Computed values

ordered Al0.5In0.5Sb (space group P3m1, trigonal)
functional: MACE-MPA-0 (machine-learned potential)
E_form: 0.02 eV atom⁻¹

Ag3AuCu2Sn2 (space group Pm, monoclinic)
functional: PBE+D3
remark: doubtful: it includes the strain energy of another functional's geometry
E_form: -0.05 eV atom⁻¹

Ag8S (space group Immm), started as Imm2
functional: rSCAN
remark: doubtful: it includes the strain energy of another functional's geometry
E_form: 0.15 eV atom⁻¹

ordered AlP0.25As0.25Sb0.5 (space group R3m, rhombohedral)
functional: LDA
E_form: -0.32 eV atom⁻¹

B4N3P (space group Amm2)
functional: vdW-DF-cx
remark: doubtful: it includes the strain energy of another functional's geometry
E_form: -0.69 eV atom⁻¹

ordered InTe0.25Se0.25S0.5 (space group P3m1, trigonal)
functional: optB88-vdW
remark: doubtful: it includes the strain energy of another functional's geometry
E_form: -0.52 eV atom⁻¹

CoPdGe2 (space group P21)
functional: r²SCAN
remark: doubtful: it includes the strain energy of another functional's geometry
E_form: -0.08 eV atom⁻¹

ordered Sr0.5Ca0.5 (space group P4/mmm, tetragonal)
functional: SevenNet-0 (machine-learned potential)
E_form: 0.02 eV atom⁻¹

PbZnO2 (space group R-3m)
functional: SevenNet-0 (machine-learned potential)
remark: doubtful: it includes the strain energy of another functional's geometry
E_form: -1.07 eV atom⁻¹

ordered GaTe0.25Se0.25S0.5 (space group P3m1, trigonal)
functional: MACE-MPA-0+D3(BJ) (machine-learned potential)
E_form: -0.56 eV atom⁻¹

YPtAl (space group P-62m, hexagonal)
functional: r²SCAN
E_form: -1.23 eV atom⁻¹

InSbAl2As4 (space group Pm, monoclinic)
functional: LDA
E_form: -0.14 eV atom⁻¹

Sr2HfNbO6 (space group P4/mmm, tetragonal)
functional: LDA
remark: doubtful: it includes the strain energy of another functional's geometry
E_form: -3.42 eV atom⁻¹

TiInO3 (space group R3c, rhombohedral)
functional: PBEsol
E_form: -2.25 eV atom⁻¹

Ta2TiC3 (space group Immm, orthorhombic)
functional: PBEsol
E_form: -0.81 eV atom⁻¹

ScB3N4 (space group Pmm2)
functional: MACE-MPA-0 (machine-learned potential)
remark: doubtful: it includes the strain energy of another functional's geometry
E_form: -0.60 eV atom⁻¹

Sn3SiGe4 (space group P-43m)
functional: r²SCAN
E_form: 0.06 eV atom⁻¹

ordered Sn0.25Si0.25Ge0.5 (space group P3m1, trigonal)
functional: PBEsol
E_form: 0.11 eV atom⁻¹

TaNb2P3 (space group Cm, monoclinic), Cm order with 25% unlike pairs
functional: PBE
remark: doubtful: it includes the strain energy of another functional's geometry
E_form: -1.01 eV atom⁻¹

Ta2C (space group P-31m, trigonal)
functional: r²SCAN
remark: doubtful: it includes the strain energy of another functional's geometry
E_form: -0.66 eV atom⁻¹
observed: Ta2C (cph metal sublattice): formation enthalpy -210 kJ/mol (298 K)

ordered Hf0.5Ti0.5Si (space group P21/m, monoclinic)
functional: SCAN
remark: doubtful: it includes the strain energy of another functional's geometry
E_form: -0.78 eV atom⁻¹

K2Au4CdS4 (space group Ibam)
functional: PBE+D3
remark: doubtful: it includes the strain energy of another functional's geometry
E_form: -0.63 eV atom⁻¹

YTiSi (space group P4/nmm, tetragonal)
functional: PBEsol
E_form: -0.71 eV atom⁻¹

GaB2Al3N6 (space group P31m)
functional: LDA
remark: doubtful: it includes the strain energy of another functional's geometry
E_form: -1.36 eV atom⁻¹